Simulation summary

Q: What does r2SCAN meta-GGA give for tetragonal Ag5Ga6O12 (I-4)?
A: The density is 6.04 g/cm^3, the decomposition energy ΔE_d (compound minus competing phases) is 121 meV per atom, the atomisation energy per atom is 4.19 eV/atom and the total density of states (TDOS) at E_F is 0.34 per eV per atom.

Task: estimate the r2SCAN meta-GGA result for the (100) surface of Sr2HoOsO6 (I4/m).
Answer: surface energy σ 1.4 J m⁻²

Task: estimate the r2SCAN+U+rVV10 result for monoclinic Ni3Mo4O15 (Cc).
Answer: atomic volume 11 Å³ per atom

Q: What does r2SCAN meta-GGA give for tetragonal NaTaN2 (P4_12_12)?
A: The bulk modulus K is 73 GPa.

Q: What does r2SCAN+rVV10 give for rhombohedral Li3SnF6 (R-3)?
A: The atomic volume is 12 Å³ per atom.

Q: What does r2SCAN+rVV10 give for rhombohedral Ga6Al7Sb13 (R3)?
A: The ΔH_f is -0.2 eV/atom.

Task: estimate the DFT (PBEsol) result for hexagonal V14N15 (P-6m2).
Answer: modulus of rigidity 269 GPa and Young's modulus E 645 GPa

Task: estimate the HSEsol result for triclinic Ag7NiAl8Te15I (P1).
Answer: atomic volume 29 Å³ per atom

Q: What does r2SCAN meta-GGA give for Ta3Cu2C2 (R-3m)?
A: The ΔH_f is -0.3 eV/atom.

Task: estimate the r2SCAN+rVV10 result for monoclinic Li4BiTa2SbO12 (Pc).
Answer: atomic volume 11 Å³ per atom

Q: What does G0W0 from r2SCAN give for KNaGa2Ti4O12 (P21/m)?
A: The theoretical E_g^G₀W₀ is 5.36 eV.

Q: What does r2SCAN meta-GGA give for triclinic Ni7PdSi8 (P-1)?
A: The bulk modulus K is 178 GPa.

Q: What does r2SCAN meta-GGA give for Zr2GeSiSbTe (P-4m2)?
A: The density is 6.71 g/cm^3, the decomposition energy ΔE_d (compound minus competing phases) is 11 meV per atom, the atomisation energy per atom is 4.89 eV/atom and the total density of states (TDOS) at E_F is 0.22 per eV per atom.

Q: What does r2SCAN meta-GGA give for monoclinic LiSrYMg3N4 (P2_1/m)?
A: The modulus of rigidity is 86 GPa and the Young's modulus E is 206 GPa.

Q: What does r2SCAN meta-GGA give for Heusler Cu2HfAl (Fm-3m)?
A: The modulus of rigidity is 59 GPa and the Young's modulus E is 157 GPa.

Q: What does r2SCAN meta-GGA give for SnV16S24 (P-1)?
A: The density is 3.87 g/cm^3, the decomposition energy ΔE_d (compound minus competing phases) is 21 meV per atom and the atomisation energy per atom is 4.84 eV/atom.